Relaxed structures from a DFT study of interstitial H at the (011) twin boundary in monoclinic HfO2

They can include metastable forms and reference structures, such as a clean host or a free molecule. Learned potentials proposed many of the starting structures, and made any amorphous part.

A periodic cell (HHf108O216, charge -1), relaxed in r2SCAN:
325
Lattice="9.3556 -7.3571 0 5.9847 7.3571 0 -0.0218 0.1695 32.8333" pbc="T T T"
O 4.318 -3.197 0.515
O 9.432 -3.197 0.515
O 5.189 4.16 0.514
O 2.115 0.299 0.641
O 7.228 0.299 0.641
O 12.342 0.298 0.641
Hf 10.46 -5.058 0.661
O 6.818 -3.417 0.725
O 11.931 -3.418 0.724
Hf 6.021 -1.494 0.734
Hf 11.134 -1.495 0.733
Hf 6.218 2.299 0.661
Hf 11.331 2.299 0.661
O 7.689 3.94 0.725
Hf 6.892 5.862 0.734
O 8.587 -5.499 1.29
O 4.345 1.857 1.29
O 9.458 1.858 1.291
O 4.895 -0.717 2.174
O 10.009 -0.717 2.173
O 5.766 6.64 2.174
Hf 7.964 -3.763 2.526
O 2.16 -1.655 2.511
O 7.273 -1.655 2.512
O 12.386 -1.656 2.511
O 1.974 2.19 2.487
O 7.088 2.191 2.487
O 12.201 2.19 2.487
Hf 3.723 3.594 2.525
Hf 8.836 3.594 2.526
Hf 3.272 0.374 2.716
Hf 8.386 0.374 2.715
Hf 13.499 0.374 2.715
O 4.58 -3.182 3.377
O 9.693 -3.182 3.377
O 5.451 4.175 3.377
O 8.499 -5.489 3.752
O 4.257 1.868 3.752
O 9.37 1.868 3.753
Hf 5.729 -1.546 4.026
Hf 10.843 -1.546 4.024
Hf 6.6 5.811 4.026
O 1.654 0.381 4.262
O 6.768 0.382 4.261
O 11.881 0.381 4.261
Hf 10.367 -4.943 4.413
O 6.864 -3.403 4.426
O 11.977 -3.404 4.426
Hf 6.125 2.415 4.413
Hf 11.238 2.414 4.413
O 7.735 3.954 4.426
O 3.953 -0.659 4.533
O 9.067 -0.659 4.531
O 14.18 -0.659 4.533
O 9.295 -4.181 5.976
O 5.053 3.178 5.977
O 10.167 3.179 5.977
O 6.365 -1.485 6.055
O 11.479 -1.486 6.053
Hf 2.852 0.008 6.124
Hf 7.966 0.008 6.122
Hf 13.08 0.008 6.124
O 7.236 5.871 6.055
O 2.186 2.044 6.213
O 7.3 2.045 6.213
O 12.413 2.044 6.213
Hf 7.506 -3.353 6.484
Hf 3.264 4.004 6.482
Hf 8.378 4.004 6.484
O 8.837 -6.76 7.031
O 4.594 0.599 7.03
O 9.71 0.598 7.026
O 3.537 -1.758 7.098
O 8.652 -1.758 7.093
O 13.764 -1.759 7.097
Hf 9.974 -5.188 7.73
Hf 5.734 2.17 7.729
Hf 10.846 2.17 7.729
O 5.941 -3.246 7.974
O 11.055 -3.248 7.973
Hf 5.303 -1.201 7.995
Hf 10.419 -1.202 7.99
O 6.813 4.112 7.977
Hf 6.176 6.155 7.997
O 1.758 0.28 8.1
O 6.872 0.283 8.096
O 11.985 0.28 8.1
O 8.212 -4.301 8.283
O 3.971 3.057 8.285
O 9.082 3.053 8.283
O 4.169 -0.553 9.566
O 9.282 -0.556 9.558
O 14.397 -0.56 9.568
O 10.626 -5.148 9.748
O 6.378 2.212 9.749
O 11.498 2.212 9.747
Hf 7.075 -3.659 9.866
Hf 12.19 -3.664 9.863
O 6.437 -1.614 9.872
O 11.552 -1.621 9.873
Hf 7.948 3.696 9.869
O 7.31 5.743 9.88
Hf 2.405 0.325 10.133
Hf 7.517 0.33 10.126
Hf 12.635 0.325 10.132
O 9.718 4.254 10.749
O 7.788 -5.46 10.821
O 8.849 -3.11 10.75
O 3.542 1.899 10.827
O 8.658 1.896 10.819
O 4.597 4.252 10.762
Hf 4.877 -1.508 11.377
Hf 9.988 -1.506 11.361
Hf 5.748 5.848 11.383
O 5.956 0.456 11.641
O 11.071 0.451 11.632
Hf 9.518 -4.872 11.749
O 0.843 0.459 11.651
Hf 5.274 2.493 11.747
Hf 10.401 2.486 11.74
O 6.02 -3.378 11.791
O 11.127 -3.385 11.801
O 6.886 3.973 11.794
O 3.086 -0.682 11.874
O 8.193 -0.695 11.855
O 13.314 -0.684 11.876
O 8.436 -4.205 13.326
O 4.196 3.164 13.346
O 9.31 3.179 13.31
O 5.515 -1.461 13.418
O 10.642 -1.459 13.398
Hf 7.147 0.067 13.438
O 6.392 5.893 13.419
Hf 2.027 0.088 13.455
Hf 12.245 0.089 13.453
O 10.742 -5.241 13.627
O 6.513 2.109 13.589
O 11.601 2.116 13.58
Hf 6.652 -3.319 13.836
Hf 11.744 -3.309 13.815
Hf 7.545 4.066 13.827
O 9.021 0.639 14.034
O 14.108 0.619 14.106
O 3.907 0.65 14.095
O 2.703 -1.671 14.46
O 7.806 -1.682 14.45
O 12.905 -1.713 14.491
Hf 5.023 2.099 15.127
Hf 9.978 2.119 15.15
Hf 9.113 -5.246 15.185
O 5.115 -3.197 15.339
O 10.253 -3.181 15.348
Hf 4.42 -1.086 15.334
Hf 9.546 -1.088 15.283
O 5.966 4.129 15.324
Hf 5.27 6.258 15.344
O 1.041 0.26 15.362
O 6.175 0.291 15.374
O 11.293 0.313 15.355
O 7.483 -4.148 15.682
O 3.238 3.122 15.749
O 8.351 3.23 15.665
H 2.862 2.241 15.963
O 3.712 0.664 16.529
O 8.862 0.653 16.47
O 14.007 0.632 16.561
Hf 6.368 -3.345 17.128
O 5.522 -1.431 17.135
O 10.573 -1.333 17.085
Hf 7.215 3.966 17.126
O 6.4 5.875 17.133
O 10.273 -5.218 17.159
Hf 1.873 0.144 17.229
Hf 12.124 0.202 17.237
O 6.005 2.189 17.186
O 11.086 2.196 17.187
Hf 11.374 -3.235 17.301
O 2.932 -1.685 17.337
O 8.01 -1.717 17.34
O 13.143 -1.67 17.342
Hf 7.093 0.133 17.258
O 7.39 -4.259 18.61
O 3.231 3.158 18.581
O 8.346 3.177 18.596
O 9.939 -3.445 18.934
Hf 9.544 -1.377 18.934
Hf 4.309 -1.316 18.887
Hf 5.157 6.006 18.911
O 5.07 -3.276 19.008
O 0.692 0.165 18.97
O 5.817 0.209 18.966
O 10.94 0.27 18.981
O 5.955 4.058 19.015
Hf 9.067 -5.299 19.122
Hf 4.856 2.104 19.131
Hf 9.988 2.123 19.117
O 8.431 0.498 19.225
O 3.308 0.509 19.273
O 13.503 0.464 19.259
O 2.748 -1.87 20.112
O 7.861 -1.88 20.121
Hf 11.699 -3.36 20.318
O 13.12 -1.877 20.31
Hf 6.636 -3.439 20.459
Hf 7.504 3.925 20.472
O 10.624 -5.332 20.679
O 6.414 2.024 20.669
O 11.499 2.036 20.7
Hf 12.133 -0.051 20.767
Hf 1.907 -0.004 20.778
Hf 7.044 -0.035 20.751
O 5.464 -1.463 20.877
O 10.556 -1.462 20.893
O 4.017 2.743 20.946
O 6.382 5.891 20.9
O 8.23 -4.653 20.981
O 9.12 2.737 20.977
O 3.211 -0.353 22.299
O 8.329 -0.348 22.298
O 13.453 -0.29 22.317
Hf 9.515 -4.874 22.542
O 5.95 -3.426 22.485
O 11.051 -3.407 22.484
Hf 5.234 2.47 22.524
O 6.822 3.913 22.478
Hf 10.376 2.466 22.555
O 11.045 0.445 22.676
O 0.823 0.461 22.68
O 5.931 0.455 22.665
Hf 4.822 -1.5 22.876
Hf 9.939 -1.516 22.899
Hf 5.671 5.861 22.869
O 8.659 -3.044 23.256
O 4.446 4.305 23.284
O 9.551 4.308 23.269
O 7.877 -5.41 23.719
O 3.615 1.931 23.688
O 8.738 1.932 23.699
Hf 2.385 0.389 24.118
Hf 7.497 0.391 24.109
Hf 12.621 0.406 24.119
O 6.386 -1.567 24.348
O 7.251 5.783 24.337
Hf 7.062 -3.596 24.419
Hf 12.163 -3.593 24.401
O 11.513 -1.56 24.363
Hf 7.923 3.757 24.413
O 10.61 -5.057 24.544
O 6.37 2.296 24.544
O 11.48 2.304 24.541
O 4.016 -0.728 24.71
O 9.126 -0.733 24.717
O 14.242 -0.722 24.714
O 8.31 -3.971 25.99
O 4.057 3.37 25.982
O 9.176 3.376 25.983
Hf 5.272 -1.106 26.248
O 1.72 0.345 26.154
O 6.834 0.347 26.155
O 11.947 0.36 26.164
Hf 6.14 6.25 26.245
Hf 10.388 -1.102 26.253
O 6.806 4.225 26.348
O 5.937 -3.132 26.352
O 11.045 -3.131 26.351
Hf 9.945 -5.087 26.556
Hf 5.698 2.268 26.551
Hf 10.815 2.271 26.56
O 8.713 -6.635 27
O 4.469 0.719 26.999
O 9.581 0.723 27
O 3.644 -1.655 27.412
O 8.76 -1.651 27.419
O 4.514 5.704 27.41
Hf 7.516 -3.198 27.8
Hf 3.272 4.155 27.792
Hf 8.383 4.156 27.795
O 2.153 2.195 28.023
O 7.266 2.198 28.022
O 12.382 2.201 28.028
Hf 2.831 0.179 28.117
Hf 7.943 0.183 28.117
Hf 13.059 0.183 28.117
O 6.374 -1.276 28.219
O 11.489 -1.274 28.218
O 7.245 6.08 28.218
O 9.123 -4.345 28.397
O 4.881 3.013 28.393
O 9.994 3.013 28.395
O 4.071 -0.104 29.716
O 9.185 -0.101 29.717
O 14.299 -0.103 29.717
O 6.872 -3.24 29.816
O 11.985 -3.243 29.811
O 7.743 4.115 29.812
Hf 10.429 -4.685 29.907
Hf 6.186 2.673 29.906
Hf 11.3 2.674 29.909
O 1.698 0.62 30.021
O 6.811 0.621 30.02
O 11.925 0.622 30.022
Hf 5.703 -1.271 30.222
Hf 10.816 -1.271 30.22
Hf 6.574 6.085 30.221
O 4.487 -2.84 30.59
O 9.601 -2.84 30.59
O 5.359 4.517 30.589
O 8.985 -5.222 31.371
O 4.742 2.135 31.369
O 9.857 2.135 31.372
Hf 3.227 0.551 31.572
Hf 8.341 0.552 31.571
Hf 13.455 0.552 31.572
O 6.492 -4.906 31.736
O 2.136 -1.426 31.68
O 7.251 -1.424 31.681
O 12.363 -1.426 31.679
O 2.249 2.451 31.735
O 7.362 2.451 31.735
Hf 8.024 -3.393 31.81
Hf 3.782 3.964 31.808
Hf 8.895 3.964 31.81
O 4.854 -0.518 32.098
O 9.967 -0.518 32.097
O 5.725 6.839 32.098

A periodic cell (HHf108O216, charge -1), relaxed in r2SCAN:
325
Lattice="9.3556 -7.3571 0 5.9847 7.3571 0 -0.0218 0.1695 32.8333" pbc="T T T"
O 6.626 -4.275 0.23
O 11.741 -4.275 0.229
O 7.498 3.082 0.228
O 4.441 -0.773 0.328
O 9.555 -0.774 0.328
O 14.669 -0.774 0.328
Hf 3.432 1.22 0.338
Hf 8.543 1.22 0.336
Hf 13.659 1.219 0.337
O 9.135 -4.495 0.399
Hf 8.35 -2.57 0.412
O 4.894 2.862 0.399
O 10.006 2.862 0.398
Hf 4.108 4.787 0.41
Hf 9.222 4.787 0.41
O 1.555 0.773 0.961
O 6.667 0.772 0.96
O 11.781 0.771 0.959
O 7.228 -1.789 1.859
O 12.341 -1.79 1.857
O 8.099 5.569 1.857
O 8.547 -6.232 2.165
Hf 10.304 -4.835 2.186
O 4.496 -2.728 2.187
O 9.608 -2.729 2.188
O 4.305 1.126 2.166
O 9.418 1.126 2.163
Hf 6.061 2.522 2.185
Hf 11.177 2.522 2.183
O 5.366 4.628 2.188
Hf 5.601 -0.696 2.383
Hf 10.715 -0.697 2.381
Hf 6.473 6.661 2.383
O 6.907 -4.247 3.067
O 2.664 3.109 3.07
O 7.778 3.11 3.068
O 1.477 0.801 3.423
O 6.592 0.8 3.421
O 11.705 0.801 3.42
Hf 8.06 -2.618 3.697
Hf 13.174 -2.618 3.695
Hf 8.932 4.74 3.694
O 3.986 -0.685 3.939
O 9.1 -0.687 3.937
O 14.213 -0.688 3.939
O 9.195 -4.47 4.111
Hf 3.341 1.348 4.086
Hf 8.457 1.347 4.079
Hf 13.57 1.347 4.083
O 4.953 2.887 4.111
O 10.066 2.887 4.107
O 6.285 -1.724 4.216
O 11.4 -1.725 4.214
O 7.158 5.633 4.212
O 3.58 -2.549 5.734
O 8.692 -2.549 5.738
O 2.266 2.102 5.662
O 7.375 2.099 5.655
O 12.494 2.103 5.655
O 4.449 4.805 5.737
Hf 5.177 -1.061 5.79
Hf 10.295 -1.064 5.788
Hf 6.054 6.294 5.789
O 8.757 -6.384 5.893
O 4.515 0.975 5.896
O 9.627 0.975 5.888
Hf 10.706 2.936 6.148
Hf 9.832 -4.423 6.156
Hf 5.588 2.936 6.156
O 1.807 -0.47 6.713
O 6.915 -0.47 6.717
O 12.03 -0.473 6.716
O 5.864 -2.827 6.775
O 10.979 -2.828 6.772
O 6.74 4.529 6.766
Hf 2.943 1.1 7.405
Hf 8.053 1.101 7.384
Hf 13.174 1.096 7.397
O 8.266 -4.316 7.653
Hf 7.628 -2.271 7.666
Hf 12.748 -2.275 7.66
O 4.027 3.038 7.657
O 9.144 3.045 7.65
Hf 8.502 5.09 7.663
O 4.081 -0.781 7.787
O 9.194 -0.781 7.782
O 14.309 -0.789 7.78
O 10.539 -5.368 7.97
O 6.305 2.003 7.975
O 11.414 1.988 7.958
O 6.485 -1.635 9.248
O 11.606 -1.642 9.243
O 7.355 5.721 9.241
O 3.598 1.146 9.444
O 13.809 1.142 9.43
O 8.705 1.153 9.424
Hf 9.39 -4.733 9.537
Hf 5.154 2.627 9.546
Hf 10.293 2.643 9.521
O 3.65 -2.68 9.555
O 8.76 -2.687 9.554
O 4.518 4.667 9.559
Hf 9.86 -0.759 9.794
Hf 4.73 -0.742 9.812
Hf 5.593 6.613 9.804
O 6.052 -4.169 10.433
O 11.149 -4.174 10.443
O 0.747 0.827 10.493
O 5.896 0.827 10.492
O 10.973 0.832 10.488
O 6.916 3.185 10.464
Hf 12.297 -2.582 11.049
Hf 8.06 4.788 11.044
Hf 7.19 -2.577 11.052
O 3.146 -0.624 11.322
O 8.279 -0.624 11.296
O 13.374 -0.621 11.318
Hf 7.703 1.403 11.303
Hf 2.476 1.417 11.418
Hf 12.715 1.417 11.418
O 8.327 -4.447 11.482
O 4.073 2.917 11.494
O 9.221 2.909 11.463
O 6.276 5.625 11.55
O 5.405 -1.734 11.566
O 10.516 -1.739 11.556
O 6.363 1.945 12.936
O 10.728 -5.29 13.003
H 5.97 1.036 12.953
O 11.594 2.073 12.99
O 7.809 -2.51 13.103
O 12.895 -2.517 13.112
Hf 4.276 -1.03 13.137
Hf 9.427 -0.99 13.128
O 8.68 4.8 13.1
Hf 5.18 6.357 13.122
O 3.671 1.031 13.279
O 13.895 1.035 13.276
O 8.729 1.053 13.259
Hf 8.956 -4.381 13.518
Hf 9.827 2.961 13.519
Hf 4.592 3.028 13.553
O 1.05 -0.466 13.811
O 6.141 -0.395 13.813
O 11.272 -0.435 13.813
O 4.999 -2.762 14.139
O 10.101 -2.753 14.134
O 5.872 4.552 14.079
Hf 2.04 1.032 14.842
Hf 12.289 1.053 14.833
O 7.392 -4.269 15.018
Hf 6.715 -2.17 15.028
O 13.581 -0.79 15.049
Hf 7.219 1.051 14.971
O 8.241 3.049 15.029
O 3.124 3.085 15.041
Hf 11.792 -2.146 15.068
O 3.335 -0.794 15.053
O 8.471 -0.772 15.062
Hf 7.55 5.177 15.052
O 5.535 2.143 15.337
O 10.646 2.138 15.346
O 9.772 -5.221 15.351
O 0.991 -0.407 16.27
O 6.118 -0.415 16.279
O 11.223 -0.402 16.271
Hf 8.653 -4.439 16.803
O 7.876 -2.511 16.817
O 12.996 -2.512 16.83
Hf 4.427 2.92 16.811
Hf 9.553 2.941 16.81
O 8.743 4.847 16.814
Hf 4.221 -0.868 16.878
Hf 9.354 -0.881 16.905
Hf 14.453 -0.862 16.883
O 3.222 1.118 16.875
O 8.325 1.123 16.884
O 13.439 1.126 16.872
O 6.157 4.621 16.931
O 5.268 -2.738 16.97
O 10.401 -2.728 16.958
O 9.788 -5.252 18.265
O 5.551 2.102 18.269
O 10.657 2.103 18.269
Hf 6.639 -2.366 18.564
Hf 11.765 -2.369 18.573
O 3.065 -0.853 18.629
O 8.174 -0.849 18.638
O 13.286 -0.843 18.636
Hf 7.513 4.988 18.56
O 7.376 -4.353 18.669
O 3.137 3 18.668
O 8.251 3.003 18.665
Hf 2.072 1.048 18.801
Hf 7.183 1.047 18.829
Hf 12.297 1.05 18.806
O 5.686 -0.536 19.024
O 10.786 -0.539 18.997
O 6.556 6.821 19.011
O 5.036 -2.914 19.743
O 10.149 -2.912 19.738
O 5.897 4.447 19.721
Hf 8.94 -4.487 20.13
Hf 4.694 2.871 20.134
Hf 9.807 2.873 20.132
O 3.615 0.973 20.358
O 8.73 0.975 20.367
O 13.841 0.976 20.358
O 7.772 -2.528 20.546
O 12.884 -2.527 20.546
Hf 4.224 -1.079 20.456
Hf 9.338 -1.081 20.457
O 8.638 4.83 20.544
Hf 5.099 6.281 20.453
O 10.597 -5.622 20.645
O 11.465 1.73 20.646
O 6.355 1.743 20.654
O 5.515 -1.451 21.98
O 10.631 -1.45 21.978
O 6.386 5.902 21.977
O 8.287 -4.481 22.152
Hf 2.471 1.412 22.243
Hf 12.698 1.412 22.243
O 4.045 2.877 22.153
O 9.159 2.879 22.155
O 3.134 -0.613 22.345
O 8.248 -0.615 22.347
O 13.362 -0.612 22.343
Hf 7.588 1.412 22.251
Hf 7.147 -2.564 22.568
Hf 12.261 -2.564 22.57
Hf 8.019 4.793 22.569
O 5.914 -4.116 22.986
O 11.027 -4.116 22.986
O 6.786 3.242 22.991
O 0.816 0.869 23.337
O 5.931 0.87 23.343
O 11.045 0.87 23.342
Hf 4.709 -0.68 23.802
Hf 9.823 -0.68 23.803
Hf 5.58 6.677 23.801
O 3.612 -2.635 24.03
O 8.725 -2.636 24.028
O 4.483 4.722 24.029
Hf 9.381 -4.666 24.107
Hf 5.139 2.691 24.109
Hf 10.254 2.692 24.109
O 3.574 1.23 24.213
O 8.689 1.231 24.214
O 13.802 1.23 24.213
O 6.362 -1.763 24.384
O 11.477 -1.763 24.384
O 7.235 5.597 24.383
O 10.621 -5.082 25.661
O 6.379 2.276 25.663
O 11.494 2.277 25.662
O 4.053 -0.715 25.833
O 9.166 -0.715 25.832
O 14.28 -0.715 25.832
Hf 7.602 -2.177 25.941
Hf 12.716 -2.176 25.942
Hf 8.473 5.181 25.941
O 8.26 -4.207 26.019
O 4.017 3.151 26.019
O 9.131 3.151 26.02
Hf 2.92 1.194 26.247
Hf 8.033 1.194 26.248
Hf 13.147 1.194 26.247
O 1.695 -0.355 26.702
O 6.808 -0.355 26.702
O 11.922 -0.355 26.701
O 5.959 -2.726 27.064
O 11.072 -2.726 27.063
O 6.83 4.631 27.063
Hf 9.837 -4.279 27.48
Hf 5.595 3.079 27.48
Hf 10.709 3.079 27.48
O 8.74 -6.228 27.703
O 4.497 1.129 27.704
O 9.611 1.129 27.704
Hf 5.158 -0.895 27.804
Hf 10.271 -0.895 27.804
Hf 6.029 6.462 27.804
O 3.584 -2.356 27.893
O 8.698 -2.357 27.893
O 4.455 5.001 27.892
O 2.113 1.964 28.067
O 7.227 1.963 28.067
O 12.34 1.963 28.067
O 6.389 -1.21 29.398
O 11.503 -1.211 29.398
O 7.26 6.147 29.398
O 9.209 -4.313 29.497
O 4.967 3.044 29.497
O 10.08 3.044 29.497
Hf 7.646 -5.762 29.593
Hf 3.404 1.595 29.594
Hf 8.518 1.595 29.594
O 4.017 -0.46 29.693
O 9.131 -0.46 29.693
O 14.244 -0.46 29.692
Hf 8.04 -2.352 29.912
Hf 13.154 -2.353 29.912
Hf 8.911 5.005 29.911
O 6.83 -3.925 30.294
O 11.943 -3.925 30.294
O 7.701 3.432 30.294
O 1.949 1.055 31.038
O 7.064 1.055 31.04
O 12.177 1.055 31.038
Hf 5.557 -0.529 31.246
Hf 10.67 -0.529 31.246
Hf 6.428 6.828 31.246
O 8.814 -5.986 31.414
O 4.482 -2.494 31.372
O 9.595 -2.495 31.372
O 4.572 1.371 31.414
O 9.685 1.371 31.414
O 5.353 4.863 31.372
Hf 10.349 -4.472 31.49
Hf 6.107 2.885 31.489
Hf 11.22 2.885 31.489
O 7.192 -1.589 31.777
O 12.306 -1.589 31.776
O 8.064 5.768 31.776
